Relaxed structures from a DFT study of N on O's site in ZrSiO4 (I41/amd)

They can include metastable forms and reference structures, such as a clean host or a free molecule. Learned potentials proposed many of the starting structures, and made any amorphous part.

A periodic cell (NO119Si30Zr30, charge +5), relaxed in HSE06:
180
Lattice="-9.9342 3.3114 -8.982 3.3114 9.9342 8.982 9.9342 -3.3114 -8.982" pbc="T T T"
O 0.04 0.165 -16.11
Si 0.031 1.737 -15.617
O -1.208 1.805 -14.599
O 1.245 1.83 -14.565
O 3.277 -0.431 -13.8
O 0.023 3.821 -13.103
Zr 0.044 1.789 -12.695
O -2.062 1.858 -12.373
O -4.517 1.684 -12.34
O 2.103 1.653 -12.272
O 2.084 4.953 -11.642
Si -3.263 1.733 -11.328
Zr 6.632 -1.643 -11.237
Si 3.325 1.633 -11.212
Zr -0.006 5.014 -11.213
O -0.037 0.474 -10.817
O -6.594 2.828 -10.8
O -0.009 2.905 -10.776
O 3.309 7.042 -10.172
O 3.306 0.412 -10.143
O -3.315 2.683 -10.059
O 3.318 2.844 -10.13
Si -0.028 1.688 -9.71
Si 6.642 1.659 -9.719
Zr 3.27 4.905 -9.743
Zr -3.314 5 -9.726
O 7.908 -1.699 -9.315
O 5.456 -1.643 -9.316
O -5.415 4.924 -9.309
O -1.236 5.012 -9.281
O 1.193 5.008 -9.29
O 5.363 4.965 -9.315
O -1.263 1.608 -8.659
O 1.219 8.283 -8.675
O 1.192 1.64 -8.649
O 5.423 1.658 -8.648
Si 6.683 -1.629 -8.257
Zr 3.341 8.098 -8.325
Zr 3.322 1.634 -8.23
Si -6.638 4.946 -8.234
Si -0.018 5.006 -8.206
Zr -3.318 1.759 -8.082
O 3.308 -0.46 -7.822
O 3.293 3.721 -7.784
O -3.308 3.796 -7.799
O 3.273 6.129 -7.834
O -3.329 6.212 -7.825
O 6.661 -0.407 -7.19
O -0.019 3.739 -7.172
O -6.617 6.187 -7.19
O -6.661 3.742 -7.143
O 6.57 3.765 -7.132
O -0.004 6.196 -7.072
O 6.572 6.188 -7.144
Zr -0.026 8.354 -6.862
Zr 0.014 1.592 -6.768
Zr 6.622 1.698 -6.741
Si 3.287 4.942 -6.72
Si -3.313 5.021 -6.726
O 2.093 1.606 -6.317
O 4.528 1.62 -6.325
O 8.736 1.613 -6.326
O -4.522 1.7 -6.281
O -2.097 1.673 -6.291
O 4.518 8.11 -6.306
O -2.031 8.232 -6.281
O 2 8.222 -6.26
O -4.496 8.3 -6.344
Si 3.31 9.018 -5.765
O -4.521 4.985 -5.652
O -2.087 4.997 -5.661
O 8.7 5.028 -5.672
O 2.084 4.949 -5.62
O 4.479 5.004 -5.612
Zr 6.611 -1.518 -5.304
Si 3.317 1.571 -5.256
Zr -0.027 4.779 -5.271
Si -3.306 1.681 -5.2
Si 9.947 1.688 -5.242
Zr -6.591 4.984 -5.225
Zr 6.62 4.988 -5.227
Si -3.289 8.266 -5.248
O 0.018 0.388 -4.855
O 0.008 2.796 -4.863
O 6.592 0.498 -4.843
O 6.626 2.905 -4.801
O -6.607 7.063 -4.835
O 6.658 7.071 -4.815
O -0.063 9.595 -4.776
O 0.366 6.96 -4.531
O 3.314 0.389 -4.154
O 3.336 2.786 -4.159
O 9.935 2.917 -4.192
O -3.339 7.058 -4.163
O -3.26 9.474 -4.157
O 3.352 9.521 -4.245
O -3.289 2.897 -4.139
N 1.414 7.134 -3.963
Si 0.019 1.586 -3.782
Zr 3.316 4.75 -3.755
Si -6.646 8.271 -3.755
Si 6.653 8.288 -3.753
Si 6.624 1.687 -3.735
Zr -3.319 4.981 -3.727
Zr 9.926 4.993 -3.746
O -1.187 4.99 -3.362
O 1.221 4.791 -3.303
O -5.398 4.953 -3.31
O 5.387 4.979 -3.324
O 7.829 4.978 -3.327
Si -0.187 9.126 -3.282
O 1.353 8.141 -3.142
O -1.19 1.635 -2.703
O 1.23 1.633 -2.7
O 5.404 8.239 -2.694
O -5.432 8.27 -2.673
O 7.843 8.307 -2.652
O 5.417 1.624 -2.643
O 7.826 1.638 -2.641
O -1.217 8.138 -2.615
Si -0.007 4.923 -2.256
Si 6.615 4.977 -2.254
Zr -3.398 8.248 -2.25
Zr 3.336 1.581 -2.22
Zr 3.497 8.397 -2.135
O 3.286 6.217 -1.985
O 0.179 10.025 -1.916
O 3.33 3.738 -1.831
O -3.263 3.753 -1.809
O 9.922 3.773 -1.842
O -3.304 6.183 -1.821
O 9.938 6.207 -1.84
O -3.258 10.333 -1.825
O -0.055 3.739 -1.162
O 6.608 3.757 -1.173
O 0.052 6.165 -1.191
O 6.623 6.193 -1.176
Zr 0.02 1.683 -0.884
Si 3.299 5.019 -0.818
Si 9.937 4.991 -0.781
Zr 6.701 8.271 -0.716
Si -3.273 11.546 -0.743
Zr -0.137 8.104 -0.573
O 2.064 8.262 -0.428
O 2.074 1.59 -0.336
O -2.141 8.259 -0.278
O 4.506 8.293 -0.325
O -2.065 5.007 0.332
O 2.078 4.99 0.263
O 4.51 5.045 0.271
O 8.73 5.004 0.315
O -2.056 11.52 0.34
O -4.511 11.558 0.316
Zr 6.594 4.98 0.723
Si 3.242 8.257 0.728
Zr 0.011 4.894 0.774
Si -3.387 8.283 0.772
O 0.036 2.712 1.084
O -0.012 9.492 1.094
O -0.027 7.049 1.216
O 6.657 7.056 1.158
O 3.249 7.044 1.793
O 9.989 7.1 1.821
O 3.255 9.47 1.792
Zr 3.325 4.954 2.218
Si 6.616 8.266 2.245
Si -0.013 8.324 2.26
Zr -3.325 11.576 2.259
O 1.213 4.925 2.634
O 5.393 8.24 3.312
O 1.206 8.324 3.314
O 7.837 8.288 3.309
Zr 3.298 8.243 3.732
O 3.287 6.174 4.148
O -0.005 10.397 4.836
Zr 6.596 8.253 5.233
O 2.095 8.305 5.667
O 4.529 8.279 5.676
Si 3.307 8.292 6.739
O 3.322 9.481 7.884

A periodic cell (NO119Si30Zr30, charge +4, net moment 1 μB), relaxed in HSE06:
180
Lattice="-9.9342 3.3114 -8.982 3.3114 9.9342 8.982 9.9342 -3.3114 -8.982" pbc="T T T"
O 0.1 0.189 -16.113
Si 0.042 1.754 -15.614
O -1.204 1.809 -14.604
O 1.25 1.863 -14.557
O 3.274 -0.43 -13.797
O 0.016 3.826 -13.101
Zr 0.034 1.786 -12.694
O -2.066 1.84 -12.374
O -4.526 1.73 -12.35
O 2.101 1.654 -12.27
O 2.089 4.954 -11.645
Si -3.276 1.686 -11.338
Zr 6.62 -1.649 -11.227
Si 3.323 1.631 -11.212
Zr -0.005 5.011 -11.215
O -0.039 0.47 -10.813
O -6.605 2.838 -10.797
O -0.012 2.899 -10.777
O 3.301 7.045 -10.174
O 3.303 0.41 -10.142
O -3.314 2.64 -10.063
O 3.32 2.844 -10.131
Si -0.028 1.683 -9.708
Si 6.635 1.653 -9.716
Zr 3.282 4.909 -9.747
Zr -3.316 4.991 -9.732
O 5.446 -1.658 -9.309
O 7.899 -1.712 -9.306
O -5.416 4.925 -9.309
O -1.238 4.99 -9.294
O 1.196 4.992 -9.299
O 5.377 4.967 -9.317
O -1.258 1.609 -8.65
O 1.213 8.27 -8.68
O 1.194 1.646 -8.648
O 5.418 1.65 -8.644
Zr 3.322 8.105 -8.319
Si 6.672 -1.655 -8.245
Zr 3.318 1.634 -8.228
Si -6.639 4.949 -8.233
Si -0.019 4.987 -8.218
Zr -3.318 1.748 -8.085
O 3.3 -0.459 -7.821
O 3.313 3.72 -7.792
O -3.308 3.79 -7.802
O 3.277 6.126 -7.839
O -3.327 6.204 -7.828
O 6.652 -0.423 -7.187
O -0.022 3.741 -7.168
O -6.615 6.188 -7.186
O -6.66 3.745 -7.141
O 6.573 3.76 -7.134
O -0.013 6.187 -7.107
O 6.585 6.183 -7.146
Zr 0.012 1.618 -6.754
Zr 0.006 8.307 -6.794
Zr 6.62 1.686 -6.739
Si 3.295 4.938 -6.725
Si -3.311 5.016 -6.726
O 2.06 8.255 -6.363
O 2.093 1.623 -6.314
O 4.526 1.625 -6.32
O 8.736 1.62 -6.326
O -4.523 1.697 -6.28
O -2.101 1.671 -6.286
O 4.544 8.11 -6.295
O -2.032 8.227 -6.266
O -4.493 8.299 -6.339
Si 3.34 9.03 -5.772
O -4.522 4.981 -5.654
O -2.09 5.002 -5.658
O 8.7 5.027 -5.673
O 2.087 4.913 -5.637
O 4.479 5.019 -5.612
Zr 6.609 -1.542 -5.296
Zr -0.018 4.853 -5.252
Si 3.314 1.593 -5.249
Si -3.31 1.68 -5.196
Si 9.947 1.691 -5.242
Zr -6.591 4.986 -5.222
Zr 6.613 4.985 -5.226
Si -3.289 8.267 -5.239
O 6.599 0.494 -4.851
O -0.005 2.825 -4.857
O 0.012 0.409 -4.847
O 6.621 2.9 -4.799
O -6.596 7.069 -4.833
O 6.661 7.069 -4.814
O -0.036 9.589 -4.768
O 0.464 6.982 -4.678
O 3.352 9.546 -4.26
O 3.303 0.405 -4.151
O 3.336 2.808 -4.154
O 9.936 2.92 -4.19
O -3.35 7.058 -4.156
O -3.271 9.478 -4.152
O -3.301 2.895 -4.134
N 1.597 7.14 -4.071
Si 0.009 1.616 -3.78
Zr 3.282 4.793 -3.752
Si -6.636 8.278 -3.752
Si 6.635 8.286 -3.751
Si 6.621 1.677 -3.738
Zr -3.317 4.981 -3.725
Zr 9.919 4.993 -3.741
O 1.204 4.765 -3.306
O -5.4 4.951 -3.309
O -1.208 4.994 -3.345
O 5.378 4.982 -3.322
O 7.821 4.973 -3.327
Si -0.072 8.984 -3.31
O 1.381 8.097 -3.049
O -1.2 1.644 -2.696
O 1.221 1.646 -2.694
O 5.379 8.233 -2.703
O -5.424 8.275 -2.667
O 5.415 1.617 -2.644
O 7.823 1.632 -2.644
O -1.211 8.108 -2.634
O 7.825 8.304 -2.647
Si -0.014 4.929 -2.258
Si 6.605 4.972 -2.253
Zr -3.368 8.251 -2.252
Zr 3.329 1.594 -2.224
Zr 3.45 8.386 -2.146
O 3.292 6.209 -1.961
O 0.164 9.986 -1.946
O -3.275 3.745 -1.803
O 3.323 3.741 -1.829
O 9.908 3.768 -1.837
O -3.313 6.178 -1.816
O 9.92 6.199 -1.831
O -3.253 10.341 -1.825
O -0.061 3.74 -1.161
O 6.606 3.749 -1.174
O 0.048 6.147 -1.166
O 6.621 6.186 -1.172
Zr 0.012 1.689 -0.878
Si 3.305 5.011 -0.805
Si 9.921 4.982 -0.765
Zr 6.681 8.266 -0.718
Si -3.28 11.553 -0.741
Zr -0.116 8.102 -0.604
O 2.064 8.27 -0.401
O 2.071 1.598 -0.332
O -2.127 8.256 -0.285
O 4.501 8.294 -0.329
O -2.073 4.998 0.336
O 2.084 4.987 0.276
O 4.516 5.033 0.283
O 8.724 4.989 0.338
O -2.063 11.527 0.343
O -4.516 11.558 0.318
Zr 6.611 4.975 0.734
Si 3.253 8.267 0.739
Zr 0.01 4.904 0.771
Si -3.372 8.279 0.769
O 0.034 2.727 1.086
O -0.016 9.496 1.088
O -0.023 7.052 1.211
O 6.644 7.057 1.162
O 3.259 7.051 1.802
O 9.983 7.077 1.833
O 3.269 9.48 1.804
Zr 3.329 4.959 2.222
Si 6.611 8.267 2.247
Si -0.014 8.326 2.253
Zr -3.322 11.574 2.255
O 1.215 4.93 2.64
O 5.391 8.248 3.318
O 1.204 8.331 3.311
O 7.832 8.287 3.309
Zr 3.298 8.258 3.738
O 3.292 6.182 4.153
O -0.012 10.396 4.843
Zr 6.605 8.259 5.236
O 2.089 8.312 5.67
O 4.525 8.289 5.678
Si 3.304 8.298 6.742
O 3.316 9.486 7.887

A periodic cell (NO119Si30Zr30, charge +5), relaxed in HSE06:
180
Lattice="-9.9342 3.3114 -8.982 3.3114 9.9342 8.982 9.9342 -3.3114 -8.982" pbc="T T T"
O 0.053 0.423 -16.823
Si 0.063 1.646 -15.756
O -1.166 1.622 -14.684
O 1.243 1.638 -14.642
O 3.327 -0.444 -13.806
O 0.004 3.747 -13.154
Zr 0.061 1.713 -12.731
O -2.089 1.641 -12.372
O 2.109 1.645 -12.296
O 2.09 4.947 -11.63
Zr 6.661 -1.661 -11.269
Si -3.178 1.569 -11.193
Si 3.327 1.646 -11.217
Zr -0.01 4.991 -11.217
O 0.009 0.463 -10.791
O -6.59 2.824 -10.835
O 0 2.891 -10.809
O -3.348 2.808 -10.199
O 3.3 7.051 -10.154
O 3.309 0.424 -10.144
O 3.325 2.866 -10.142
Si 6.641 1.616 -9.719
Si 0.012 1.694 -9.718
Zr -3.307 4.965 -9.733
Zr 3.245 4.954 -9.708
O 7.888 -1.639 -9.35
O 5.451 -1.614 -9.335
O -5.397 4.945 -9.318
O 5.356 4.945 -9.277
O -1.225 5.037 -9.26
O 1.192 5.017 -9.267
O -1.211 1.678 -8.656
O 1.205 8.285 -8.696
O 5.424 1.624 -8.649
O 1.224 1.658 -8.645
Si 6.679 -1.603 -8.291
Zr 3.332 8.272 -8.301
Zr 3.328 1.648 -8.232
Zr -3.297 1.657 -8.216
Si -6.606 4.957 -8.232
Si -0.015 5.024 -8.176
O 3.344 -0.461 -7.801
O -3.304 3.74 -7.837
O 3.307 3.754 -7.801
O -3.349 6.177 -7.822
O 3.261 6.201 -7.785
O 6.695 -0.413 -7.182
O -6.607 3.736 -7.163
O -0.018 3.751 -7.151
O -6.606 6.179 -7.164
O 6.567 3.752 -7.115
O 6.574 6.186 -7.126
O 0.03 6.208 -7.012
Zr -0.031 8.372 -6.905
Zr 0.009 1.607 -6.769
Si -3.309 4.954 -6.753
Zr 6.633 1.69 -6.735
Si 3.283 4.969 -6.727
O -2.084 1.64 -6.336
O 2.1 1.628 -6.316
O 4.54 1.641 -6.314
O 8.717 1.638 -6.316
O -4.514 1.663 -6.338
O -2.037 8.086 -6.335
O 4.502 8.248 -6.296
O -4.503 8.329 -6.292
O 2.009 8.432 -6.335
O -4.509 4.955 -5.657
O -2.087 4.967 -5.674
O 2.072 4.898 -5.639
O 4.482 5.01 -5.616
O 8.69 4.952 -5.649
Zr 6.73 -1.575 -5.373
Si -3.298 1.645 -5.257
Si 3.321 1.628 -5.258
Si -3.267 8.151 -5.297
Si 3.258 8.464 -5.342
Si 9.935 1.658 -5.245
Zr -0.011 4.765 -5.246
Zr -6.596 4.962 -5.242
Zr 6.617 4.967 -5.212
O -0.186 9.455 -4.909
O 0.032 0.385 -4.841
O 6.599 0.403 -4.788
O 0.016 2.801 -4.831
O 6.625 2.853 -4.807
O -6.624 7.052 -4.822
O 6.644 7.063 -4.821
O 2.863 7.092 -4.281
O -2.882 9.469 -4.266
O 3.324 0.426 -4.156
O 3.323 2.824 -4.152
O -3.279 2.865 -4.182
O 9.932 2.863 -4.162
O -3.343 7.069 -4.118
O 3.334 9.475 -4.107
N 1.476 7.257 -3.994
Zr -3.322 4.931 -3.752
Zr 9.916 4.963 -3.755
Si 6.681 8.277 -3.754
Si -1.276 9.52 -3.751
Si 0.031 1.576 -3.748
Si 6.627 1.645 -3.728
Zr 3.342 4.81 -3.746
Si -6.646 8.267 -3.747
O -1.179 5.044 -3.388
O -5.392 4.958 -3.315
O 1.224 4.986 -3.337
O 5.397 4.978 -3.321
O 7.825 4.97 -3.319
O -1.184 11.125 -3.245
O 1.367 7.888 -3.012
O -1.184 1.624 -2.688
O 1.249 1.624 -2.679
O 5.406 1.64 -2.659
O 5.439 8.237 -2.685
O -5.404 8.31 -2.691
O 7.867 8.288 -2.658
O 7.838 1.631 -2.646
O -1.265 8.44 -2.585
Si -0.008 5.003 -2.254
Zr 3.334 1.643 -2.202
Si 6.618 4.974 -2.241
Zr -3.43 8.174 -2.116
Zr 3.525 8.363 -2.114
O 9.92 3.758 -1.851
O 3.335 6.206 -1.899
O 9.937 6.198 -1.859
O -3.378 10.334 -1.88
O -3.262 3.744 -1.848
O 3.319 3.758 -1.83
O -3.304 6.155 -1.803
O -0.01 3.782 -1.197
O 6.607 3.754 -1.167
O 6.617 6.189 -1.16
O 0.01 6.255 -1.222
O 0.199 10.269 -1.182
Zr 0.032 1.656 -0.78
Si 3.311 5.006 -0.776
Si 9.932 4.982 -0.803
Si -3.306 11.532 -0.768
Zr 6.713 8.276 -0.713
Zr -0.108 8.259 -0.625
O 2.097 8.258 -0.414
O 2.121 1.646 -0.342
O -2.161 8.254 -0.27
O 4.549 8.285 -0.29
O -2.075 4.984 0.33
O 2.089 4.998 0.293
O 4.519 5.001 0.318
O 8.722 4.996 0.291
O -2.073 11.503 0.288
O -4.514 11.571 0.321
Zr 6.591 4.951 0.711
Si 3.269 8.256 0.737
Zr 0.008 4.942 0.751
Si -3.38 8.278 0.806
O 0.041 2.863 1.141
O 6.72 7.04 1.198
O -0.029 7.057 1.176
O -0.037 9.473 1.18
O 3.274 7.048 1.811
O 9.958 7.116 1.768
O 3.264 9.473 1.802
Zr 3.292 4.951 2.24
Zr -3.285 11.587 2.245
Si -0.03 8.264 2.27
Si 6.674 8.265 2.267
O 1.212 4.959 2.649
O 5.433 8.227 3.334
O 1.195 8.264 3.32
O 7.878 8.326 3.374
Zr 3.265 8.242 3.712
O 3.292 6.167 4.153
O 0.001 10.369 4.797
Zr 6.482 8.38 5.235
O 4.498 8.245 5.639
O 2.079 8.259 5.64
Si 3.275 8.256 6.723
O 3.321 9.478 7.79

A periodic cell (NO119Si30Zr30, charge +3), relaxed in HSE06:
180
Lattice="-9.9342 3.3114 -8.982 3.3114 9.9342 8.982 9.9342 -3.3114 -8.982" pbc="T T T"
O 0.054 0.417 -16.817
Si 0.028 1.63 -15.739
O -1.193 1.629 -14.676
O 1.232 1.647 -14.648
O 3.312 -0.435 -13.794
O 0.022 3.775 -13.151
Zr 0.041 1.727 -12.751
O -4.514 1.702 -12.36
O -2.057 1.814 -12.41
O 2.098 1.661 -12.299
O 2.079 4.962 -11.647
Si -3.257 1.679 -11.357
Zr 6.648 -1.652 -11.217
Si 3.315 1.653 -11.223
Zr -0.003 4.984 -11.224
O -0.036 0.455 -10.801
O -6.6 2.833 -10.802
O -0.016 2.885 -10.798
O 3.294 0.429 -10.154
O 3.312 7.046 -10.158
O -3.292 2.627 -10.081
O 3.306 2.865 -10.142
Si -0.026 1.677 -9.716
Si 6.628 1.659 -9.723
Zr -3.31 4.992 -9.74
Zr 3.276 4.957 -9.725
O 7.861 -1.673 -9.314
O 5.426 -1.645 -9.313
O -5.389 4.927 -9.311
O -1.234 4.989 -9.291
O 1.195 4.984 -9.298
O 5.375 4.976 -9.315
O -1.256 1.611 -8.651
O 5.408 1.66 -8.652
O 1.212 8.254 -8.684
O 1.193 1.658 -8.647
Zr 3.308 8.265 -8.292
Si 6.646 -1.644 -8.245
Zr 3.31 1.657 -8.239
Si -6.609 4.952 -8.235
Si -0.014 4.98 -8.214
Zr -3.304 1.747 -8.09
O 3.307 -0.442 -7.825
O -3.308 3.783 -7.809
O 3.311 3.755 -7.805
O -3.332 6.198 -7.828
O 3.281 6.194 -7.794
O 6.647 -0.41 -7.187
O -6.607 3.735 -7.159
O -0.029 3.733 -7.167
O -6.61 6.175 -7.17
O 6.577 3.768 -7.135
O 0.015 6.17 -7.088
O 6.584 6.193 -7.142
Zr -0.042 8.3 -6.797
Zr 0.016 1.626 -6.734
Zr 6.619 1.689 -6.745
Si -3.317 5.008 -6.729
Si 3.297 4.97 -6.729
O 2.072 8.418 -6.361
O 2.095 1.634 -6.318
O 4.525 1.64 -6.324
O 8.717 1.643 -6.322
O -4.517 1.684 -6.278
O -2.098 1.669 -6.284
O 4.535 8.25 -6.292
O -4.53 8.3 -6.323
O -2.097 8.256 -6.314
O -4.528 4.971 -5.656
O -2.099 4.987 -5.662
O 8.699 5.028 -5.667
O 2.088 4.921 -5.641
O 4.496 5.003 -5.623
Zr 6.626 -1.566 -5.324
Si 3.315 1.602 -5.251
Zr -0.013 4.885 -5.276
Si 3.289 8.455 -5.332
Si -3.303 1.672 -5.191
Si 9.936 1.676 -5.25
Zr -6.605 4.972 -5.239
Zr 6.616 4.979 -5.226
Si -3.315 8.271 -5.243
O 6.61 0.478 -4.859
O 0.016 0.411 -4.83
O -0.003 2.833 -4.822
O 6.617 2.894 -4.797
O -6.637 7.057 -4.829
O 6.636 7.07 -4.816
O -0.064 9.54 -4.771
O 3.305 0.404 -4.162
O 3.334 2.811 -4.156
O 9.92 2.891 -4.18
O -3.356 7.059 -4.163
O 2.957 7.114 -4.235
O -3.269 9.478 -4.152
O -3.293 2.889 -4.133
N 1.533 7.221 -4.138
O 3.36 9.507 -4.129
Si -6.65 8.272 -3.755
Si 0.012 1.616 -3.744
Si 6.621 1.662 -3.745
Zr 3.323 4.804 -3.738
Zr -3.31 4.978 -3.73
Zr 9.927 4.977 -3.736
Si 6.66 8.284 -3.746
O 1.236 4.886 -3.299
O -5.403 4.965 -3.316
O -1.196 5.018 -3.341
O 5.393 4.987 -3.32
O 7.827 4.973 -3.325
Si -0.128 8.994 -3.301
O 1.324 8.041 -3.082
O -1.201 1.623 -2.668
O 1.231 1.63 -2.67
O 5.418 1.603 -2.652
O 7.827 1.614 -2.653
O 5.411 8.239 -2.686
O -5.433 8.278 -2.675
O -1.226 8.077 -2.633
O 7.847 8.291 -2.649
Si -0.001 4.926 -2.251
Zr -3.389 8.251 -2.253
Zr 3.316 1.599 -2.225
Si 6.617 4.972 -2.246
Zr 3.465 8.348 -2.147
O 0.169 9.972 -1.956
O 3.309 6.193 -1.882
O 3.338 3.734 -1.827
O -3.283 3.757 -1.815
O 9.914 3.75 -1.845
O -3.321 6.188 -1.818
O 9.927 6.183 -1.831
O -3.252 10.339 -1.824
O -0.035 3.724 -1.169
O 6.604 3.74 -1.182
O 0.044 6.146 -1.152
O 6.618 6.185 -1.167
Zr 0.019 1.625 -0.766
Si 3.309 4.982 -0.775
Si 9.924 4.961 -0.765
Zr 6.679 8.277 -0.724
Si -3.276 11.552 -0.74
Zr -0.122 8.087 -0.583
O 2.06 8.268 -0.404
O 2.117 1.639 -0.341
O -2.131 8.268 -0.282
O 4.509 8.297 -0.317
O 8.703 4.95 0.308
O -2.085 5.007 0.331
O 2.088 4.963 0.299
O 4.519 4.994 0.309
O -2.046 11.522 0.334
O -4.498 11.568 0.333
Zr 6.606 4.977 0.744
Si 3.252 8.272 0.736
Zr 0.005 4.891 0.769
Si -3.376 8.29 0.771
O -0.013 9.499 1.095
O 0.022 2.845 1.152
O -0.032 7.06 1.221
O 6.635 7.068 1.155
O 3.256 7.055 1.799
O 9.925 7.101 1.837
O 3.263 9.486 1.805
Zr 3.31 4.956 2.229
Si 6.615 8.279 2.239
Si -0.016 8.33 2.26
Zr -3.304 11.589 2.252
O 1.21 4.959 2.645
O 1.203 8.326 3.314
O 5.394 8.257 3.307
O 7.831 8.292 3.308
Zr 3.301 8.257 3.731
O 3.288 6.172 4.146
O -0.001 10.385 4.843
Zr 6.608 8.264 5.227
O 2.094 8.261 5.646
O 4.532 8.243 5.651
Si 3.311 8.253 6.717
O 3.322 9.467 7.797

A periodic cell (NO119Si30Zr30, charge +4, net moment 1 μB), relaxed in HSE06:
180
Lattice="-9.9342 3.3114 -8.982 3.3114 9.9342 8.982 9.9342 -3.3114 -8.982" pbc="T T T"
O 0.014 0.421 -16.827
Si 0.051 1.635 -15.754
O -1.179 1.636 -14.686
O 1.239 1.63 -14.649
O 3.34 -0.44 -13.817
O -0.003 3.732 -13.151
Zr 0.049 1.663 -12.736
O -2.11 1.65 -12.377
O 2.108 1.639 -12.305
O 2.085 4.951 -11.638
Zr 6.657 -1.67 -11.268
Si -3.194 1.581 -11.196
Si 3.322 1.651 -11.224
Zr -0.014 4.966 -11.223
O -0.004 0.428 -10.828
O -6.592 2.847 -10.847
O -0.005 2.864 -10.816
O -3.357 2.82 -10.201
O 3.316 2.873 -10.152
O 3.299 7.049 -10.156
O 3.326 0.436 -10.146
Si 0.004 1.645 -9.745
Si 6.631 1.612 -9.722
Zr -3.315 4.968 -9.737
Zr 3.241 4.961 -9.71
O 7.878 -1.638 -9.355
O 5.44 -1.634 -9.333
O 5.355 4.935 -9.277
O -5.402 4.968 -9.327
O -1.231 5.013 -9.268
O 1.186 5.011 -9.274
O 1.215 1.628 -8.664
O 5.415 1.632 -8.65
O -1.218 1.657 -8.672
O 1.215 8.282 -8.679
Si 6.669 -1.616 -8.293
Zr 3.342 8.269 -8.262
Zr -3.306 1.654 -8.22
Zr 3.317 1.652 -8.238
Si -6.611 4.963 -8.242
Si -0.021 5.009 -8.183
O 3.331 -0.457 -7.809
O -3.311 3.74 -7.839
O 3.272 3.751 -7.808
O -3.341 6.177 -7.824
O 3.291 6.187 -7.803
O 6.676 -0.42 -7.188
O -6.603 3.741 -7.177
O -0.01 3.74 -7.155
O -6.613 6.179 -7.164
O 6.586 3.748 -7.125
O 6.572 6.187 -7.133
O 0.008 6.194 -7.025
Zr 0.012 8.352 -6.884
Zr 0.005 1.594 -6.789
Si -3.309 4.955 -6.755
Zr 6.621 1.691 -6.739
Si 3.288 4.966 -6.73
O -2.088 1.638 -6.343
O 2.092 1.644 -6.328
O 8.711 1.626 -6.318
O -4.519 1.654 -6.344
O 4.529 1.664 -6.32
O -2.023 8.089 -6.328
O -4.497 8.322 -6.296
O 2.027 8.262 -6.265
O 4.502 8.306 -6.346
O -4.511 4.961 -5.661
O -2.087 4.964 -5.676
O 4.507 4.953 -5.654
O 8.688 4.95 -5.651
O 2.075 4.973 -5.642
Zr 6.727 -1.569 -5.376
Si -3.303 1.638 -5.263
Si 3.309 1.686 -5.258
Zr -6.605 4.963 -5.25
Si -3.261 8.153 -5.3
Si 3.307 8.279 -5.253
Si 9.928 1.641 -5.241
Zr -0.008 4.765 -5.246
Zr 6.606 4.969 -5.214
O 0.022 0.385 -4.859
O -0.206 9.477 -4.895
O 6.587 0.409 -4.796
O 0.017 2.801 -4.838
O 6.635 2.855 -4.814
O -6.625 7.056 -4.825
O 6.636 7.067 -4.826
O -2.908 9.489 -4.282
O 3.313 0.465 -4.168
O -3.285 2.86 -4.19
O 3.298 2.882 -4.165
O 9.923 2.852 -4.162
O 3.396 7.068 -4.167
O -3.336 7.074 -4.117
O 3.281 9.474 -4.143
N 0.764 7.34 -3.863
Si 0.023 1.573 -3.759
Zr -3.329 4.926 -3.757
Zr 3.341 4.962 -3.751
Zr 9.917 4.953 -3.754
Si -6.649 8.271 -3.752
Si 6.695 8.283 -3.763
Si -1.317 9.556 -3.753
Si 6.622 1.65 -3.735
O -1.206 5.001 -3.38
O -5.397 4.966 -3.322
O 1.19 5.037 -3.349
O 5.409 4.968 -3.32
O 7.834 4.971 -3.317
O -1.208 11.156 -3.247
O 1.182 7.896 -2.954
O -1.191 1.618 -2.698
O 1.238 1.615 -2.688
O 7.832 1.628 -2.651
O 5.402 1.652 -2.668
O -5.408 8.314 -2.695
O 5.488 8.295 -2.659
O 7.887 8.278 -2.673
O -1.305 8.481 -2.583
Si -0.029 4.99 -2.253
Zr 3.521 8.279 -2.262
Zr 3.324 1.692 -2.231
Si 6.625 4.972 -2.242
Zr -3.436 8.178 -2.111
O 9.949 6.185 -1.853
O -3.39 10.349 -1.892
O -3.282 3.738 -1.849
O 9.928 3.745 -1.844
O 3.301 3.772 -1.838
O -3.309 6.153 -1.804
O 3.315 6.198 -1.844
O -0.004 3.767 -1.199
O 6.619 3.754 -1.166
O -0.038 6.233 -1.207
O 6.62 6.186 -1.159
O 0.175 10.281 -1.185
Zr 0.026 1.643 -0.782
Si 3.304 4.984 -0.754
Si 9.941 4.97 -0.794
Si -3.308 11.549 -0.784
Zr 6.684 8.284 -0.726
Zr -0.091 8.257 -0.63
O 2.078 8.247 -0.45
O 2.112 1.653 -0.348
O -2.161 8.259 -0.275
O 4.543 8.259 -0.337
O -2.086 4.965 0.329
O 2.082 4.976 0.312
O 4.52 4.974 0.329
O 8.735 4.986 0.301
O -2.077 11.512 0.274
O -4.514 11.581 0.303
Zr 6.605 4.954 0.713
Si 3.268 8.247 0.683
Zr -0.002 4.932 0.754
Si -3.375 8.277 0.802
O 0.036 2.855 1.142
O 6.709 7.04 1.201
O -0.031 7.051 1.175
O -0.035 9.467 1.175
O 3.269 7.046 1.784
O 9.977 7.103 1.772
O 3.259 9.46 1.769
Zr 3.29 4.953 2.238
Zr -3.311 11.592 2.233
Si -0.036 8.259 2.266
Si 6.665 8.272 2.26
O 1.206 4.954 2.654
O 5.422 8.245 3.325
O 1.192 8.256 3.314
O 7.868 8.338 3.367
Zr 3.26 8.242 3.689
O 3.294 6.171 4.144
O 0.005 10.36 4.792
Zr 6.468 8.419 5.227
O 2.078 8.255 5.635
O 4.491 8.257 5.632
Si 3.272 8.257 6.725
O 3.315 9.478 7.79
